Calculated properties

Q: What does WC give for BaPtNiAl5 (Imm2) (remark: doubtful: it includes the strain energy of another functional's geometry)?
A: The enthalpy of formation is -0.65 eV/atom.